HfCp(NMe2)3 adsorbed on hydroxylated rutile SnO2(110), with 4.7 terminal OH and 4.7 bridging OH per nm², coverage 0.78 per nm², reacted: HfC11H24N3 (with H from the surface, on O) | r2SCAN+rVV10 (remark: not checked against measurements; depends on the slab's thickness; other products may be lower) | reactive adsorption energy from the gas (negative if exothermic) -1.73 eV